First-principles data

Re2MoLa4LiO12 (P-1, no. 2) by DFT-HSE06 -> calculated band gap Eg 2.2 eV
GaSnNO4 (Pc) by r²SCAN+rVV10 -> theoretical density 5.22 g cm⁻³, signed distance to the hull of all other phases (positive above) 54 meV atom⁻¹, cohesion energy 4.82 eV/atom
La3BaAs3S (P4/nmm, no. 129) by DFT-r2SCAN -> theoretical density 5.51 g cm⁻³, signed distance to the hull of all other phases (positive above) 20 meV atom⁻¹, cohesion energy 5.14 eV/atom
double perovskite CrFeLa2O6 (P21/c, no. 14) by r²SCAN+U -> elastic shear modulus 89 GPa, modulus of elasticity in tension 230 GPa
ZnCuMnP2 (Immm, no. 71) by r²SCAN+rVV10 -> E_f -0.1 eV/atom
Be8MgC3N2 (P-3m1, no. 164) by diffusion Monte Carlo on cohesion (with LDA's fixed nodes) -> DMC atomization energy per atom 4.96 eV/atom
Sn2Al3Nb15 (P2/m, no. 10) by DFT-r2SCAN -> elastic shear modulus 67 GPa, modulus of elasticity in tension 178 GPa
SnNi4As3 (Cmcm, no. 63) by DFT-r2SCAN -> total magnetic moment per atom 0.0 Bohr magnetons per atom
InCd2NaS4 (R32, no. 155) by r²SCAN+rVV10 -> E_f -0.7 eV/atom
Ga4Co (I4/mmm, no. 139) by DFT-r2SCAN -> theoretical density 7.12 g cm⁻³, cohesion energy 3.30 eV/atom, electronic DOS g(EF) 0.241 per eV per atom
Ti3Ta2NbMn6Ge5Si (Amm2) by DFT-r2SCAN -> total magnetic moment per atom 0.9 Bohr magnetons per atom
Ga2Mo3B4 (Pmmm, no. 47) by DFT-r2SCAN -> E_f -0.3 eV/atom
In2Se3 (Cc, no. 9) by r²SCAN+rVV10 -> E_f -0.7 eV/atom; vs measured: In2Se3 (phase not stated): formation enthalpy -82 kcal/mol (298 K)
Ba2Sn2Te (R-3m) by DFT-r2SCAN -> theoretical density 5.47 g cm⁻³, signed distance to the hull of all other phases (positive above) 13 meV atom⁻¹, cohesion energy 3.83 eV/atom, electronic DOS g(EF) 0.02 per eV per atom
Ta7C (C2/m) by DFT-r2SCAN -> E_f -0.2 eV/atom
ZrHf2O6 (P42/mnm, no. 136) by DFT-HSE06 -> Young's modulus calculated with HSE06 277 GPa, shear modulus calculated with the HSE06 hybrid functional 107 GPa, volumetric elastic modulus 223 GPa
YIn2N3 (P3m1) by DFT-r2SCAN (remark: the magnetic order is undecided) -> total magnetic moment per atom 0.0 Bohr magnetons per atom
Ti2PN (Pbcm, no. 57) by r²SCAN+rVV10 -> total magnetic moment per atom 0.0 Bohr magnetons per atom
Fe3TiScSi (P63mc, no. 186), (21-30) facet by DFT-r2SCAN -> electron work function 3.8 eV
MgNiFeRuO6 (R3) by DFT-r2SCAN -> theoretical density 5.50 g cm⁻³, signed distance to the hull of all other phases (positive above) 29 meV atom⁻¹
BeCrV5Nb2B4 (P4/mcc, no. 124), (001) facet, without spin polarization by DFT-r2SCAN -> surface energy σ 3.1 J/m2
GaSbO4 (I41md) by r²SCAN+rVV10 -> theoretical density 6.62 g cm⁻³, cohesion energy 4.74 eV/atom; vs measured: GaSbO4 (tetragonal, P42/mnm): density 6.57 g/cm³ (powder, from lattice parameters, X-ray density)
Ga3YO6 (C2/c, no. 15) by DFT-r2SCAN -> average volume per atom 12 Å³ per atom
V3MnCu2S8 (R-3m, no. 166) by r²SCAN+rVV10 -> maximum on-site magnetic moment 3.39 μB, μ0M 0.39 T, spin polarization ratio at the Fermi energy (absolute value) 99 %, energy by which FM order is favored over the best competing order 13 meV per magnetic atom